[optB88-vdW//rev-vdW-DF2] TaBr3 adsorbed on Al-terminated Al3Ta(110) (remark: the same calculation in rev-vdW-DF2 missed its lab check on binding energies): ΔG of adsorption at 200 °C and a pressure of 10 Pa, harmonic adsorbate model = -2.69 eV, ΔG of adsorption at 300 °C and a pressure of 10 Pa, harmonic adsorbate model = -2.39 eV, ΔG of adsorption at 400 °C and a pressure of 10 Pa, harmonic adsorbate model = -2.10 eV
[ωB97M-V//ωB97X-D3(BJ)] gas-phase dissociative ionization e⁻ + Al(vinyl)Cl → AlCl + C2H3⁺ + 2 e⁻ (remark: not checked against measurements): Eth (thermochemical, 0 K) = 10.10 eV
[r²SCAN on HSE06 geometries] 3C-carborundum (#216), oxygen-for-carbon substitution, 3C polytype, charge +1, spin 1/2, about Td symmetry, nucleus: Si with 4 C at 1.88 to 1.92 Å, 2.99 Å from the atom with the most spin, mean of 12 alike (remark: the cell is far too small for this state; the isotropic part lacks core polarization): ²⁹Si isotropic hf coupling (Axx + Ayy + Azz)/3 = -1.96 MHz, axial component b of the ²⁹Si hyperfine tensor (A∥ = a + 2b) = -0.40 MHz
[HSE06 on r²SCAN geometries] amorphous In-Ga-O with In:Ga = 1:2, Ga atom (bonded to 4 O; to 5 O without the defect; 2.21 Å from the defect) at an O vacancy holding one H (charge +1; as H on metal; the missing O was bonded to 2 In and 2 Ga; nearest metals Ga at 1.8 Å, Ga at 2.2 Å, In at 2.3 Å, In at 2.7 Å and Ga at 3.5 Å) (remark: such values missed their lab check; a learned potential made the glass; includes a lasting rearrangement of the glass; the sign means little, as η is near 1): C_Q(⁷¹Ga) = 14.2 MHz
[transition-state theory on r²SCAN+rVV10] a-HfO2 with an OH site density of 6.7 sites/nm², reaction O-H* + HfCp2Me2 → O-Hf(C5H5)Me2* + CpH (HfCp2Me2 = bis(cyclopentadienyl)dimethylhafnium) at a full inhibitor layer of trimethoxy(propyl)silane (bound by Si(nPr)(OMe)3 + H* → SiC5H13O2* + CH4O; 2.5 per nm²), less one molecule per cell,, supercell area 1.19 nm², p_gas = 10 Pa (remark: not checked against measurements; from a constrained structure, not a true saddle; one patch of a glass that a learned potential made; with estimated vibrations): log10(ν / s⁻¹) of the reaction out of the adsorbed state at 250 °C = 11.3, log10 of the surface reaction rate constant relative to the adsorbed state, k in s⁻¹, T = 250 °C = -16.4
[r²SCAN] tellurium-doped silicon (Fd-3m) with a substitutional dopant concentration of 3.9×10²⁰ cm⁻³ (0.781 at.%), periodically doped with neutral impurities, r2SCAN cell parameters from before doping, excluding SOC (remark: not checked against measurements): VBM shift upon doping, with host-core alignment = -0.041 eV, spectral weight retained by the valence band edge = 98 %, Te contribution to the valence band maximum = 1.1 %, energy shift of the bottom of the conduction band on doping, with the cores of the host atoms lined up = -0.109 eV, spectral weight retained by the conduction band edge = 85 %, Te character of the CBM = 7.4 %
[B2GP-PLYP-D3(BJ)//ωB97X-D3(BJ)] gaseous InMe(nBu), name: butyl(methyl)indium (remark: not checked against measurements): IE_v = 6.50 eV, adiabatic ionization energy = 5.50 eV, electron affinity (vertical) = 0.78 eV, adiabatic electron affinity = 1.27 eV, anion VDE = 1.47 eV
[r²SCAN+rVV10//rev-vdW-DF2] MoO2F adsorbed on Mo(110) precovered with 7.1 C per nm², 1.12 nm² cell (remark: the same calculation in rev-vdW-DF2 missed its lab check on clean surfaces; the surface itself rearranges; the layer has a lower arrangement that the search missed; the search may have missed a lower arrangement of the layer; may include a further rebuilding of the surface): energy of adsorption (negative = exothermic) = -6.11 eV, adsorption energy difference from the bare surface (positive if weaker) = -0.41 eV
[CCSD(T)//ωB97X-D3(BJ)] fragmentation of gaseous MoF(OH) into MoF and OH⁻ upon electron capture (remark: not checked against measurements): Eth (thermochemical, 0 K) = 2.45 eV
[HSE06-D3(BJ)//r²SCAN+rVV10 with a CCSD(T) cluster correction] H-covered Si(001)-(2×1) with rebonded SB step edges, apart from the reacting sites, reaction Si3H8(g) → SiH(SiH3)2* + H* (dissociative adsorption) at the two atoms of the upper terrace's last dimer (bare Si and bare Si), 4.73 nm² simulation cell (remark: r2SCAN+rVV10 missed its lab check on barriers): activation energy from the adsorbed state = 0.36 eV, TS energy vs. separated reactants = -0.11 eV, activation energy of the reverse reaction = 2.43 eV, overall energy barrier (largest rise from any state to a later one) = 0.36 eV
[PBE0-D3(BJ)//ωB97X-D3(BJ)] dissociative electron capture by gaseous CF3CF2CH3 to form the C2F5⁻ anion and neutral CH3, parent molecule: 1,1,1,2,2-pentafluoropropane (remark: not checked against measurements): Eth (thermochemical, 0 K) = 2.44 eV
[ωB97M-V/SMD//B3LYP-D4] oxidative attack of aqueous HO2⁻ on the Si–Sn bond of the Si(OH)3–SnH3 cluster model of SiGeSn, extra explicit H2O: 3, etchant: 1 mol/L, reaction type: multistep oxidation (remark: this method missed its lab check; in ωB97M-V/SMD it lies below a neighboring minimum, so is no barrier from that side): free energy of the second transition state (formation of the Sn-O bond, cleavage of the Si-Sn and O-O bonds and hydrogen transfer) with respect to the isolated reactants at 25 °C = -5.5 kJ mol⁻¹